low-density a-InGaZnO$_4$ (ρ = 4.75 g/cm³), O atom (of a hydroxyl; neighbours In at 2.20 Å (which has 4 O), In at 2.25 Å (5 O), In at 2.34 Å (6 O); H at 0.972 Å; 0.97 Å from the defect) at interstitial H (charge +1; as a hydroxyl; nearest metals In at 2.5 Å, In at 2.6 Å, In at 2.7 Å, Zn at 2.9 Å and Ga at 3.2 Å)
functional: r²SCAN
remark: not checked against measurements; a learned potential made the glass; without the cell's charged background, about 0.2 eV higher per unit of positive charge; with the core hole its sign may differ
O 1s XPS binding energy shift (initial-state approximation) referenced to the mean of all O sites in the defect-free film: 1.51 eV
initial-state O 1s core-level binding energy shift relative to the same atom in the defect-free structure: 1.81 eV